First-principles data

According to RPBE//rev-vdW-DF2, CHNH2 adsorbed on Al-terminated Al3Ti(110) (remark: the same calculation in rev-vdW-DF2 missed its lab check) has a formation energy (against CH4(g), NH3(g) and H2(g)) of 2.16 eV. At the DD-PBE0 level, substitutional N at the O site in a-InGaZnO with In:Ga:Zn = 2:1:3 (fourfold oxygen site, In–O bonds of 2.19, 2.22, 2.23 and 2.25 Å before substitution, εF at the CBM, ½N2 and ½O2 as references) (remark: a learned potential made the glass; not checked against measurements, and a related check on crystals missed; a single hole may be bound too weakly; one site in one model; includes a lasting rearrangement of the glass) shows a formation energy (charge 0) of 4.80 eV. At the HSE06 level, V_O near the a-SiO2/a-InGaZnO4 interface, model 2 (layer: amorphous SiO2, distance from interface 1: 2.9 Å, bonded atoms: 2 Si, Fermi level: VBM of a-InGaZnO4, reference: O2 molecules) (remark: one site in one model; includes a wider rearrangement of the stack; the carrier is trapped on other atoms nearby; not checked against measurements) shows a formation energy (charge 0) of 3.11 eV. At the r²SCAN+rVV10//rev-vdW-DF2 level, CHCHCHC on Al-terminated RuAl(100) (remark: the same calculation in rev-vdW-DF2 missed its lab check) shows a formation energy (against CH4(g) and H2(g)) of 6.24 eV. At the RPBE//rev-vdW-DF2 level, Ti(N(CH3)2)Cp adsorbed on Si-terminated TiSi(210) (axes b < c < a) (remark: the same calculation in rev-vdW-DF2 missed its lab check) shows a formation energy (against Ti(s), CH4(g), NH3(g) and H2(g)) of 7.11 eV. According to r2SCAN, a single N2 molecule in an interstitial position in amorphous Ga2O3 (at a void-edge site hosting molecular N2 at q = 0, neither N coordinated to a metal, EF = EC, N2 gas reference) (remark: a learned potential made the glass; not checked against measurements; without dispersion; one site in one model) has a formation energy (charge 0) of 1.17 eV. At the r2SCAN level, Si on Hf's site near the interface of HfO2 on Si(001) (4.1 Å into the amorphous HfO2 from interface 2, the lower (001) face of Si against HfO2, at a site bonded to 7 O, Fermi level at the VBM of Si, against Si and hcp Hf) (remark: one site in one model; not converged with the cell's size; not checked against measurements) shows a formation energy (charge 0) of 3.61 eV. According to HISS, the Cl_O defect in amorphous InGaZnO4 with a low mass density of 5.53 g cm⁻³ (site-averaged, Fermi level at the conduction band minimum (n-type limit), ½Cl2 and ½O2 references) (remark: a learned potential made the glass; not checked against measurements) has a formation energy (charge +1) of 2.03 eV. According to HSE06, interstitial oxygen in amorphous indium gallium zinc oxide (In:Ga:Zn = 3:1:2) (averaged over sites, Fermi level at EC, chemical potential from ½O2) (remark: a learned potential made the glass; not checked against measurements, and a related check on crystals missed) has a formation energy (charge 0) of 0.92 eV and a formation energy (charge -2) of -0.50 eV. According to r2SCAN, near-interfacial O_i defect in an a-HfO2/a-In3GaZn2O8 stack (5.8 Å into the amorphous In3GaZn2O8 from interface 2, bonded to 1 O at charge +2, bonded to 1 Ga + 2 In + 1 Zn at charge -2, Fermi level at the VBM of amorphous In3GaZn2O8, against O2 molecules) (remark: one site in one model; the defect moves or rebonds away from this site; not checked against measurements) has a formation energy (charge 0) of 1.03 eV and a formation energy (charge -1) of 1.87 eV. According to HSE06, F_O in amorphous In-Zn oxide (In:Zn = 1:1) (O site originally coordinated by three Zn (1.92, 1.96, 2.04 Å) and one In (2.21 Å), EF at the CBM, referenced to ½F2 and ½O2) (remark: a learned potential made the glass; not checked against measurements; one site in one model; includes a lasting rearrangement of the glass) has a formation energy (charge +1) of -1.74 eV. According to RPBE//rev-vdW-DF2, Ru(cyclo[CCHCHCHCHCH])(chd) adsorbed on Ru(0001) precovered with 3.8 CO per nm² (1.59 nm² cell, chd: 1,3-cyclohexadiene) (remark: the same calculation in rev-vdW-DF2 missed its lab check on clean surfaces) has a formation energy (against Ru(s), CH4(g) and H2(g)) of 14.82 eV and a change in adsorption energy from the clean surface (positive if weaker) of 0.56 eV. According to r²SCAN+rVV10//rev-vdW-DF2, PH2 on Si-terminated Mo5Si3(110) (remark: the same calculation in rev-vdW-DF2 missed its lab check) has a formation energy (against PH3(g) and H2(g)) of -1.94 eV. At the RPBE//rev-vdW-DF2 level, cyclo[CH(SiCl)CHCHCHCH] adsorbed on Sc/Si-terminated ScSi(010) (axes c < a < b) (remark: the same calculation in rev-vdW-DF2 missed its lab check; the program warned about an electronic state; some starts fell apart, so it may be short-lived) shows a formation energy (against HCl(g), SiH4(g), CH4(g) and H2(g)) of 6.59 eV. According to r²SCAN+rVV10//rev-vdW-DF2, the CH3CH2C–NiSi(010) adsorption system (nickel/silicon surface termination, Miller indices in the b < a < c setting) (remark: the same calculation in rev-vdW-DF2 missed its lab check) has a formation energy (against CH4(g) and H2(g)) of 2.12 eV. According to rev-vdW-DF2, Al(MeCp)I adsorbed on Al/Sc-terminated Al3Sc(111) (remark: this method missed its lab check; an adsorbate has partly split) has a formation energy (against Al(s), CH4(g), HI(g) and H2(g)) of 3.65 eV.